## VW4C5 (P-6m2)
r2SCAN results
average volume per atom: 10.2 Å³ per atom

## BaBiTeS2 (Cmce)
r²SCAN+rVV10 results
average volume per atom: 30.1 Å³ per atom

## TiAuIn (P63/mmc)
r2SCAN results
average volume per atom: 18.8 Å³ per atom

## ZrIrP (Pnma)
PBE results
average volume per atom: 15.5 Å³ per atom